Task: estimate the HSE result for tetragonal In$_4$AlSb$_5$ in I$\bar{4}$m2, tetragonal.
Answer: calculated direct band gap 0.621 eV

Task: estimate the SevenNet-0 (machine-learned potential) result for monoclinic CaSbO$_2$Cl in P2$_1$/m, monoclinic.
Answer: lowest optical phonon frequency at Γ (imaginary shown as negative) 73.32 1/cm

Task: estimate the PET-OMAD-S (machine-learned potential) result for monoclinic Sc$_3$GaSe$_4$Te$_2$ in C2, monoclinic.
Answer: VRH shear modulus G 21.06 GPa, VRH Young's modulus 53.59 GPa, highest Gamma-point phonon wavenumber of the calculated cell 265.2 1/cm, Hill-averaged Poisson ratio 0.273, v$_L$ (polycrystal) 3.668 km/s and isotropic aggregate V$_S$ 2.051 km/s

Q: What does MACE-MPA-0+D3(BJ) (machine-learned potential) give for trigonal SrZnAsH in P3m1, trigonal (remark: without LO-TO splitting)?
A: The highest Γ-point phonon frequency is 1198 1/cm.

Task: estimate the GGA-PBEsol result for tetragonal GdFe$_2$Si$_2$ in I4/mmm, tetragonal.
Answer: cell volume per atom 14.6 Å3/atom

Q: What does rev-vdW-DF2 give for hexagonal Ti$_5$CN$_4$ in P$\bar{6}$m2, hexagonal (remark: doubtful: it includes the strain energy of another functional's geometry)?
A: The ΔE$_f$ is -1.31 eV per atom.

Q: What does GGA-PBEsol give for trigonal Cu$_2$Zn$_3$ in P$\bar{3}$m1, trigonal?
A: The incompressibility is 108 GPa.

Q: What does HSE give for rock-salt calcium telluride (pressure: 1.5 GPa)?
A: The calculated direct band gap is 3.548 eV.